r2SCAN+D4 gives a neutral H interstitial in Ga2Al3As4Sb (space group Imm2) (30-atom cell, from the pure elements) (remark: doubtful: it includes the strain energy of another functional's geometry) a defect formation energy of 1.95 eV. DFT (r2SCAN) predicts that the neutral fluorine vacancy (5-fold site) in Ba2CuF6 (space group Cmce) (36-atom cell, from the pure elements) has a defect formation energy of 4.09 eV. DFT (r2SCAN) predicts that a neutral Cr-on-Nb antisite (next to 5 N) in Nb4Cr4CN3 (space group Amm2) (24-atom cell, from the pure elements) (remark: doubtful: the cells may be in different spin or electronic states, so their differences needn't come from the stated change) has a defect formation energy of 0.69 eV. BLYP gives neutral antisite gold on the rhodium sublattice in RhAu2Bi4 (space group C2/m) (28-atom cell, from the pure elements) (remark: doubtful: it includes the strain energy of another functional's geometry) a defect formation energy of 0.80 eV. hybrid DFT (HSE06) predicts that neutral antisite titanium on the cobalt sublattice (site 2 of 2) in TiCo4Al5 (space group P4/mmm) (40-atom cell, from the pure elements) (remark: doubtful: it includes the strain energy of another functional's geometry) has a defect formation energy of 2.58 eV. DFT (r2SCAN) predicts that neutral antisite titanium on the ruthenium sublattice (next to 4 Al, 1 Nb and 3 Ti) in Ti2NbRu6Al3 (space group C2/m) (24-atom cell, from the pure elements) has a defect formation energy of 0.79 eV. DFT (LDA) predicts that the neutral nitrogen vacancy (site 3 of 3) in Ga5AlN5As (space group P3) (36-atom cell, from the pure elements) (remark: doubtful: it includes the strain energy of another functional's geometry) has a defect formation energy of 3.52 eV. DFT (LDA) gives neutral antisite thallium on the tellurium sublattice in Tl5Te2Br (space group I4/mcm) (32-atom cell, from the pure elements) (remark: doubtful: it includes the strain energy of another functional's geometry) a defect formation energy of 2.05 eV.